{"compound": "MnFeAl2", "space_group": "I-4m2", "system": "(100) surface, 7.2 Å film", "method": "hybrid DFT (HSE06)", "E_vac − EF [eV]": 4.26}